DFT results

Compound	Space group	Case	Functional	Density of states within about 0.4 eV of the Fermi level [states/eV per atom]
ζ-Cu₁₀Sn₃	#176	Li at the Cu position (Li_Cu) (site 1 of 4), sublattice concentration 1/20	HSE06	0.173